At the r2SCAN meta-GGA level, MgSrBaS<sub>2</sub>I<sub>2</sub> (space group No. 107) shows a hole effective mass m<sub>h</sub>* harmonically averaged over directions of 0.816 m0, a polycrystalline shear modulus in the Voigt-Reuss-Hill approximation of 19.48 GPa, a Hill-averaged Young's modulus of 49.31 GPa, a mixing energy relative to Ba<sub>2</sub>MgS<sub>2</sub>I<sub>2</sub> and Sr<sub>2</sub>MgS<sub>2</sub>I<sub>2</sub> in the I4/mmm structure of 0.885 meV per atom, a ν<sub>VRH</sub> of 0.265 and a polycrystalline longitudinal sound velocity of 3.744 km/s.

At the r2SCAN meta-GGA level, Zn<sub>2</sub>MgS<sub>2</sub>Se (space group No. 44) shows a hole effective mass m<sub>h</sub>* harmonically averaged over directions of 0.511 m0.

According to LDA (VWN), MnK<sub>2</sub>H<sub>6</sub> (space group No. 225) (remark: doubtful) has a hole effective mass m<sub>h</sub>* harmonically averaged over directions of 2.780 m0.

According to DFT (PBEsol), Cu<sub>2</sub>Cr<sub>2</sub>SbS<sub>6</sub> (space group No. 12) has a hole effective mass m<sub>h</sub>* harmonically averaged over directions of 0.683 m0, a polycrystalline shear modulus in the Voigt-Reuss-Hill approximation of 15.97 GPa, a Hill-averaged Young's modulus of 44.00 GPa, a highest phonon frequency at q = 0 for the cell used in the calculation of 439.9 1/cm, a highest spin moment of any atom of 2.508 μ_B and a ν<sub>VRH</sub> of 0.378.

At the TM level, CuI2Br (space group P21/m) shows a hole effective mass m<sub>h</sub>* harmonically averaged over directions of 1.337 m0.

At the r2SCAN meta-GGA level, Ba6Au3SbAs2 (space group Immm) (remark: doubtful) shows a hole effective mass m<sub>h</sub>* harmonically averaged over directions of 0.597 m0.

According to r2SCAN meta-GGA, LuLiS<sub>2</sub> (space group No. 141) has a hole effective mass m<sub>h</sub>* harmonically averaged over directions of 0.564 m0.

According to r2SCAN meta-GGA, PbCaBa<sub>2</sub>Se<sub>4</sub> (space group No. 10) (remark: doubtful) has a hole effective mass m<sub>h</sub>* harmonically averaged over directions of 0.618 m0.

At the WC level, GaYO<sub>3</sub> (space group No. 167) shows a hole effective mass m<sub>h</sub>* harmonically averaged over directions of 1.088 m0.

According to PBEsol+D3(BJ), a sheet of SbSeCl (space group P21/m) (3 layers) has a hole effective mass m<sub>h</sub>* harmonically averaged over directions of 1.727 m0.

According to r2SCAN+rVV10, InSbSe (space group No. 6) has a hole effective mass m<sub>h</sub>* harmonically averaged over directions of 0.864 m0.

At the TASK level, Na4NiPtSe4 (space group Cm) shows a hole effective mass m<sub>h</sub>* harmonically averaged over directions of 2.388 m0.

According to TASK, InAlScYN<sub>4</sub> (space group No. 10) has a hole effective mass m<sub>h</sub>* harmonically averaged over directions of 0.824 m0.

According to BLYP, K2AgAuZrTe4 (space group C222) (remark: doubtful) has a hole effective mass m<sub>h</sub>* harmonically averaged over directions of 0.824 m0.

At the DFT-LDA level, ordered GeS<sub>0.5</sub>Se<sub>0.5</sub> (space group No. 26) shows a hole effective mass m<sub>h</sub>* harmonically averaged over directions of 0.328 m0.

According to HLE17, Ca3Mg6SbP2As3 (space group P31m) has a hole effective mass m<sub>h</sub>* harmonically averaged over directions of 0.363 m0.

According to DFT (PBEsol), BiMgBaH (space group No. 129) has a hole effective mass m<sub>h</sub>* harmonically averaged over directions of 0.222 m0, a polycrystalline shear modulus in the Voigt-Reuss-Hill approximation of 23.66 GPa, a Hill-averaged Young's modulus of 57.39 GPa, a C11 of 80.17 GPa and a C12 of 15.30 GPa.

According to rev-vdW-DF2, H4Hg2N2BrCl (space group Pmm2) (remark: doubtful) has a hole effective mass m<sub>h</sub>* harmonically averaged over directions of 0.830 m0.

According to MS-B86bl, BaSn2O3 (space group Imma) has a hole effective mass m<sub>h</sub>* harmonically averaged over directions of 0.368 m0.

At the r2SCAN meta-GGA level, strontium zinc oxide (SrZnO<sub>2</sub>) (space group No. 33) (remark: doubtful) shows a hole effective mass m<sub>h</sub>* harmonically averaged over directions of 5.525 m0.

At the r2SCAN meta-GGA level, ordered Tl<sub>2</sub>Zn<sub>0.5</sub>Hg<sub>0.5</sub>SnS<sub>4</sub> (space group No. 3) shows a hole effective mass m<sub>h</sub>* harmonically averaged over directions of 0.887 m0 and a mixing energy relative to Tl<sub>2</sub>HgSnS<sub>4</sub> and Tl<sub>2</sub>ZnSnS<sub>4</sub> in the C2 structure of 14.00 meV per atom.

At the LAK level, ZnAlAsSe (space group R3m) shows a hole effective mass m<sub>h</sub>* harmonically averaged over directions of 0.312 m0.

According to r2SCAN meta-GGA, ordered Mg<sub>0.25</sub>Cd<sub>0.125</sub>Hg<sub>0.625</sub>Se<sub>0.25</sub>Te<sub>0.75</sub> (space group No. 1) (remark: doubtful: the gap is so narrow that the bands may be inverted) has a hole effective mass m<sub>h</sub>* harmonically averaged over directions of 0.087 m0.

At the DFT-LDA level, cobalt phosphoselenide (CoPSe) (space group No. 29) (remark: doubtful) shows a hole effective mass m<sub>h</sub>* harmonically averaged over directions of 0.439 m0.

According to r2SCAN+rVV10, a two-dimensional crystal of Bi<sub>2</sub>SSeI<sub>2</sub> (space group No. 6) (N = 2 layers) has a hole effective mass m<sub>h</sub>* harmonically averaged over directions of 1.066 m0.

At the r2SCAN+D3(BJ) level, a two-dimensional crystal of alpha-magnesium chloride (1L) shows a hole effective mass m<sub>h</sub>* harmonically averaged over directions of 0.955 m0.

At the HISS level, PdN<sub>2</sub>O<sub>6</sub> (space group No. 14) (remark: doubtful) shows a hole effective mass m<sub>h</sub>* harmonically averaged over directions of 3.750 m0.

According to TASK, AlGa3Ge4Se4 (space group Pm) has a hole effective mass m<sub>h</sub>* harmonically averaged over directions of 0.234 m0.

According to DFT (PBEsol), Al<sub>5</sub>InPAs<sub>5</sub> (space group No. 8) has a hole effective mass m<sub>h</sub>* harmonically averaged over directions of 0.225 m0.

According to r2SCAN+rVV10, ordered LiTa<sub>1.75</sub>Nb<sub>1.25</sub>O<sub>8</sub> (space group No. 1) (remark: doubtful) has a hole effective mass m<sub>h</sub>* harmonically averaged over directions of 2.210 m0.

At the rVV10 level, a two-dimensional crystal of SnGeSe<sub>3</sub> (space group No. 14) (N = 2 layers) shows a hole effective mass m<sub>h</sub>* harmonically averaged over directions of 0.714 m0.

At the r2SCAN meta-GGA level, Sn<sub>2</sub>VHfO<sub>8</sub> (space group No. 71) (remark: doubtful) shows a hole effective mass m<sub>h</sub>* harmonically averaged over directions of 4.111 m0.